{"compound": "RuTi", "space_group": "#221", "system": "vacancy-mediated migration of Ag, on Ru's site, paired with a vacancy of Ru", "method": "PBEsol on r²SCAN geometries", "remark": "not checked against measurements; an upper bound; activation energies built on it missed their lab check", "3D migration barrier [eV]": 3.89, "highest transition-state energy among the impurity hops, referenced to the ground-state impurity–vacancy complex [eV]": 3.37}
{"compound": "ZrC", "space_group": "Fm-3m", "system": "Ag migration by the interstitial mechanism", "method": "HSE06 on r²SCAN geometries", "remark": "not checked against measurements; a hybrid on so coarse a k-mesh is unreliable in a metal", "3D migration barrier [eV]": 2.86}